Formula	Space group	System	Method	Remark	Result	experimental value
K2Na2TiTe4	C222, no. 21	(100) biaxial strain, ε = -2%	hybrid DFT (HSE06)	-	theoretical minimum vertical band gap 2.102 eV; energy relative to the unstrained structure 1.491 meV/atom; mean in-plane stress σ∥ (positive = tensile) -0.286 GPa	-
Ti2N2O	I4/mmm, no. 139	-	CAM-B3LYP	-	theoretical minimum vertical band gap 5.018 eV	-
MoSSe	Cm, no. 8	+2.25% (100) biaxial strain, out-of-plane dimension fixed	OFR2	-	theoretical minimum vertical band gap 1.173 eV	-
ZrRuS	F-43m, no. 216	-	SCAN	doubtful: the gap is so narrow that the bands may be crossed or inverted	theoretical minimum vertical band gap 0.193 eV	-
ZnTl2Se4	I-4, no. 82	constrained to the ZnIn2Se4 lattice	hybrid DFT (HSE06)	-	theoretical minimum vertical band gap 1.037 eV	-
Lu2Ti2O7	C2/m, no. 12	uniaxial [001] strain of +3%, laterally clamped	hybrid DFT (HSE06)	-	theoretical minimum vertical band gap 5.505 eV; energy relative to the unstrained structure 7.908 meV/atom; axial stress under uniaxial loading (tensile positive) 5.901 GPa	-
ordered Cd0.5Hg0.5O	R-3m, no. 166	-	hybrid DFT (HSE06)	-	theoretical minimum vertical band gap 2.016 eV	-
CdTiSO6	P312, no. 149	-	B3LYP	-	theoretical minimum vertical band gap 4.173 eV; polycrystalline shear modulus in the Voigt-Reuss-Hill approximation 53.85 GPa; Hill-averaged Young's modulus 143.0 GPa; C11 312.7 GPa; C12 163.2 GPa; C13 62.49 GPa	-
wurtzite CdS	P63mc, no. 186	ε_[0001] = -1%, uniaxial	LC-ωPBE	-	theoretical minimum vertical band gap 7.087 eV	unstrained CdS (P63mc): band gap = 2.42 eV (bulk)
SrO2	Cmcm, no. 63	-	r²SCAN0	-	theoretical minimum vertical band gap 5.831 eV	-
ScSnSbTe4	R3m, no. 160	uniaxial [0001] strain of +2%, laterally clamped	HSEsol	-	theoretical minimum vertical band gap 0.744 eV	-
InTaO4	Cmmm	+3% shear strain between [010] and [100]	r²SCAN+D3(BJ)-ATM	-	theoretical minimum vertical band gap 3.082 eV	-
hexagonal CrSi2	-	uniaxial [11-20] strain of +4.5%, laterally clamped	mBJ	-	theoretical minimum vertical band gap 0.621 eV	unstrained CrSi2 (P6222): smallest direct gap = 0.67 eV (optical absorption)
BeZn3Se4	P-4m2, no. 115	-	DD-RSH-CAM	-	theoretical minimum vertical band gap 3.433 eV	-
CsKPbF6	P3m1, no. 156	(0001) biaxial strain, ε = -1%	hybrid DFT (HSE06)	-	theoretical minimum vertical band gap 5.678 eV	-
NaAgF2	R-3m, no. 166	-	hybrid DFT (HSE06)	-	theoretical minimum vertical band gap 5.059 eV	-
stannite Cu2HgSiTe4	I-42m	-0.8% uniaxial strain along [100]	hybrid DFT (HSE06)	-	theoretical minimum vertical band gap 0.837 eV	-
BeZnGe2As4	I-4, no. 82	ε_[110] = +1%, uniaxial	r²SCAN-L	-	theoretical minimum vertical band gap 0.941 eV	-